DFT results

Within DFT (r2SCAN), SrMg<sub>2</sub>CrH<sub>8</sub> (P-3m1) is found to have a field gradient Vzz (Sr) of -2.33 ×10²¹ V/m², a field gradient's asymmetry (Sr) of 0.00, a quadrupole coupling size (Sr) of 17.2 MHz, a highest NQR line (Sr) of 2.86 MHz, a field gradient Vzz (Mg) of -0.90 ×10²¹ V/m² and a field gradient's asymmetry (Mg) of 0.00.

Within DFT (r2SCAN), Ca<sub>2</sub>MoN<sub>3</sub> (C2/c) is found to have a field gradient Vzz (Mo) of -11.1 ×10²¹ V/m², a field gradient's asymmetry (Mo) of 0.17, a quadrupole coupling size (Mo) of 5.91 MHz and a highest NQR line (Mo) of 1.76 MHz.